First-principles data

| formula | symmetry | system | theory | remark | result | observed |
|---|---|---|---|---|---|---|
| Hg2MgLi4Ge | R3m | Al_{Hg} defect (8-fold site), 1 in 8 | SevenNet-l3i5 (machine-learned potential) | - | ΔE_sub 0.31 eV | - |
| Al2Ga2InP5 | Imm2 | - | PBEsol | - | electron effective mass m* 0.34 m0 | - |
| hafnon (hafnium silicate) | - | - | r2SCAN | - | calculated band-gap energy 5.81 eV | HfSiO4 (amorphous): band gap 6.0 eV |
| ordered Bi2Se0.5S2.5 | Pm | 2D form, 3 layers | PBE+D3(BJ) | doubtful | CBM depth below vacuum 5.10 eV | - |
| CuCo | P-6m2 | - | MEAM (force field) | - | GH 63.60 GPa; VRH-averaged elastic modulus E 172.3 GPa; C11 297.4 GPa; C12 152.4 GPa; C13 146.6 GPa; C33 287.7 GPa | - |
| HfZr3O8 | I-42m | - | SevenNet-0 (machine-learned potential) | - | volume 11.6 A^3/atom | - |
| zinc-blende GaAs | F-43m | - | rev-vdW-DF2 | doubtful | longitudinal wave velocity of the polycrystalline aggregate 4.606 km s⁻¹; aggregate shear-wave velocity VS 2.673 km s⁻¹; Debye temperature from elastic wave velocities 307.0 K | longitudinal speed of sound 5.24 km/s, transverse speed of sound 3.35 km/s (single crystal, 300 K, piezoelectrically active shear mode), Debye temperature 362 K (273.2 K, calorimetric) |
| brucite-type H2MnO2 | - | - | SCAN | not the ground state | calculated band-gap energy 0.95 eV | - |
| HfSiC2 | P3m1 | P substituting for C (next to 1 Hf and 3 Si), 5.56% P | r2SCAN | - | cell length a 3.387 angstrom; unit-cell parameter c 5.426 angstrom; ⟨dNN⟩ (dopant site, 4-fold coordination) 2.416 angstrom; relative change in mean atomic volume 2.931 % | - |
| Pb2Ru | P4_2/mnm | (100) facet, 10.1 Å film | r²SCAN+SOC | - | work function 3.90 eV | - |
| AlInGa2Sb3As | Pm | - | revPBE+D3(BJ) | - | ΔHf -0.04 eV per atom | - |
| Zn3Cd2S3Te2 | R3m | neutral V_{Zn} defect (site 2 of 3), 30-atom cell | PBEsol | doubtful | total spin magnetic moment of the cell 0.472 μ_B; max. atomic spin moment ms 0.038 μ_B | - |